Zr5TiIr2 in P-4m2 | HSE06 (remark: doubtful: it includes the strain energy of another functional's geometry) | energy of mixing from Ti3Ir and Zr3Ir in the Pm-3n structure: 25.81 meV/atom